Al3P2As in Imm2, under biaxial strain of +0.8% in the (001) plane
functional: GW (G0W0@PBE)
theoretical smallest direct gap: 2.322 eV